Computed values

| Formula | Symmetry | Case | Method | Remark | Result |
|---|---|---|---|---|---|
| GaIn₂BN₄ | Cm | at a pressure of 4 GPa | HSE06@PBE | - | computed lowest direct bandgap 1.382 eV |
| SnYSbTe4 | - | sheet | PBE | doubtful | E_vac − E_VBM 5.8 eV |
| Mg3CdO4 | Pm-3m | - | PBEsol | - | computed lowest direct bandgap 3.041 eV |
| Au4InAs | F-43m | - | PBE | - | mean atomic volume 20 Å³/atom |
| ordered WS₁.₅Te₀.₅ | P3m1 | uniaxially strained by -1.2% along [11̄00] | PBE+D3(BJ) | - | mean ε_trans 0.195 % |
| Ge₄N₄OS | Cm | biaxially strained by -2% in the (001) plane | LDA | - | cell parameter a 5.590 Å; unit-cell parameter b 9.649 Å; c-axis length 5.096 Å; theoretical density 4.768 g/cm3; mean NN distance 1.832 Å; d_min(N–first shell) 1.815 Å |
| TiPtSi | F-43m | -1.6% biaxial strain in the (001) plane | PBE0 | - | computed lowest direct bandgap 3.229 eV |
| GeSb2S4 | - | sheet, +0.5% biaxial strain in its plane | rev-vdW-DF2 | - | mean NN distance 2.660 Å; vertical distance between the top and bottom atoms 10.00 Å; d_min(Ge–first shell) 2.515 Å; largest Ge–ligand distance in the first coordination shell 2.515 Å |